First-principles data

| Compound | Space group | Case | Theory | Remark | Result | lab value |
|---|---|---|---|---|---|---|
| Ni3Sn2Sb2 | Cm, monoclinic | - | SevenNet-0 (machine-learned potential) | - | average volume per atom 18.5 A^3/atom | - |
| antiperovskite Sr3NBi | - | - | GGA-PBEsol | - | lowest optical phonon frequency at Γ (imaginary shown as negative) 68.96 cm-1 | - |
| high quartz (SiO2) | - | - | TPSS | doubtful: it includes the strain energy of another functional's geometry | E − E(C2/c) 11.12 meV/atom | - |
| PtNi3Si4 | Pm, monoclinic | - | r²SCAN | - | formation enthalpy -0.53 eV atom⁻¹ | - |
| Si2GeO6 | C222, orthorhombic | -0.8% biaxial strain in the (001) plane | PBE0@PBE | - | calculated bandgap energy 7.34 eV | - |
| TiNbSi4 | Pmma | - | LAK | - | density of states within about 0.4 eV of the Fermi energy 0.319 states/eV per atom | - |
| K2TaCl6 | Fm-3m, cubic | +1% uniaxial strain along [110] | r²SCAN | - | ρ 3.245 g/cm^3; average nearest-neighbor distance ⟨dNN⟩ 2.643 Å; shortest bond length from K to its first coordination sphere 3.488 Å; longest K–neighbour distance in the first coordination sphere 3.525 Å; average transverse strain -0.278 % | unstrained K2TaCl6 (phase not stated): density 3.017 g/cm³ |
| TaVMoSi6 | P2, monoclinic | +2.4% biaxial strain in the (001) plane, other dimensions held | PET-OMat-S (machine-learned potential) | - | strain energy per atom 22.73 meV/atom; mean in-plane normal stress in the tension-positive convention 10.46 GPa | - |
| GeS | - | two-dimensional structure, +0.5% biaxial strain in its plane | GGA-PBEsol | - | IP 4.67 eV | - |
| Hf3Zr3N4 | C2/m, monoclinic | +1.5% uniaxial strain along [001] | PET-OMAD-S (machine-learned potential) | - | average volume per atom 14.0 A^3/atom | - |
| LiHgP | F-43m, cubic | - | LDA | - | B0 66 GPa | - |
| Ge3C | P-6m2 | - | MACE-MPA-0 (machine-learned potential) | - | formation enthalpy 0.51 eV atom⁻¹ | - |
| AlAg | C2/m, monoclinic | +0.5% biaxial strain in the (100) plane | GGA-PBE | - | density of states within about 0.2 eV of the Fermi energy 0.373 states/eV per atom; mean carrier speed at the Fermi energy 9.323 10⁵ m/s; strain energy per atom 0.160 meV/atom; mean in-plane normal stress in the tension-positive convention 0.288 GPa | - |
| Bi-IV | Cmce | +0.5% biaxial strain in the (001) plane | PET-OMat-S (machine-learned potential) | - | strain energy per atom 0.268 meV/atom; mean in-plane normal stress in the tension-positive convention 0.260 GPa | - |
| Sc5Ga2N7 | R-3m, rhombohedral | +1.5% biaxial strain in the (0001) plane, other dimensions held | GGA-PBE | - | average electron effective mass 0.40 m_e | - |
| TaVS5 | Pm, monoclinic | - | GGA-PBEsol | - | cell length a 4.592 Å; b lattice parameter 4.146 Å; lattice constant c 7.342 Å; ρ 4.661 g/cm^3; average nearest-neighbor distance ⟨dNN⟩ 2.282 Å; ∠(a, c) of the conventional cell 91.51 deg | - |